Simulation summary

Q: What does r2SCAN give for rhombohedral Al₃InN₃As [R3m]?
A: The average DOS within approximately ±0.2 eV of the Fermi level is 0.115 states/eV per atom.

Task: estimate the PBEsol result for NiAs-type SnPt ((0001) in-plane biaxial strain of +1.5%, no out-of-plane cell relaxation).
Answer: average DOS within approximately ±0.2 eV of the Fermi level 0.379 states/eV per atom, average Fermi velocity 9.604 10⁵ m/s, strain energy per atom 8.889 meV per atom and direction-averaged in-plane stress σip (positive for tension) 4.415 GPa

Q: What does rSCAN give for tetragonal AuSrGe₃ [I4mm]?
A: The average DOS within approximately ±0.2 eV of the Fermi level is 0.228 states/eV per atom.

Task: estimate the BEEF-vdW result for Ni3N [P6322].
Answer: average DOS within approximately ±0.2 eV of the Fermi level 0.650 states/eV per atom

Q: What does AM05 give for Sn2GePb5 [Cmm2] (+3% biaxial strain in the (001) plane)?
A: The average DOS within approximately ±0.2 eV of the Fermi level is 0.239 states/eV per atom, the strain energy per atom is 7.453 meV per atom and the direction-averaged in-plane stress σip (positive for tension) is 1.063 GPa.

Task: estimate the MS0 result for tetragonal AlNiSc₂ [P4/mmm] (using the Sc₂NiIn cell parameters).
Answer: average DOS within approximately ±0.2 eV of the Fermi level 0.575 states/eV per atom

Task: estimate the BLYP result for tetragonal Al₃ZnY₄ [P4/mmm].
Answer: average DOS within approximately ±0.2 eV of the Fermi level 0.555 states/eV per atom

Q: What does LDA give for orthorhombic Ti₃NbC₄ [Pmmm]?
A: The average DOS within approximately ±0.2 eV of the Fermi level is 0.257 states/eV per atom.

Q: What does rSCAN give for tetragonal WP [I4₁md]?
A: The average DOS within approximately ±0.2 eV of the Fermi level is 0.508 states/eV per atom and the average Fermi velocity is 4.931 10⁵ m/s.

Task: estimate the r2SCAN-L result for cubic Al₆CuRu [Fm3̄m] (remark: doubtful).
Answer: average DOS within approximately ±0.2 eV of the Fermi level 0.413 states/eV per atom

Task: estimate the r2SCAN result for Ta3WCN3 [Pm].
Answer: average DOS within approximately ±0.2 eV of the Fermi level 0.049 states/eV per atom

Task: estimate the HSE06 result for tetragonal AlIn₂Y [P4/mmm] (remark: doubtful).
Answer: average DOS within approximately ±0.2 eV of the Fermi level 0.450 states/eV per atom and average Fermi velocity 5.656 10⁵ m/s

Q: What does LDA give for tetragonal AlCuNi₂ [I4/mmm] (+1% (001) biaxial strain)?
A: The average DOS within approximately ±0.2 eV of the Fermi level is 0.303 states/eV per atom, the average Fermi velocity is 7.128 10⁵ m/s, the strain energy per atom is 0.864 meV per atom and the direction-averaged in-plane stress σip (positive for tension) is 1.426 GPa.

Task: estimate the BEEF-vdW result for Ti5Pd [P4/mmm].
Answer: average DOS within approximately ±0.2 eV of the Fermi level 1.304 states/eV per atom

Q: What does PBEsol+SOC give for Nb7Pt [I4/mmm]?
A: The average DOS within approximately ±0.2 eV of the Fermi level is 0.807 states/eV per atom.

Task: estimate the rVV10 result for monoclinic Sb₂AsS₂ [C2/m] (at a pressure of 3 GPa).
Answer: average DOS within approximately ±0.2 eV of the Fermi level 0.019 states/eV per atom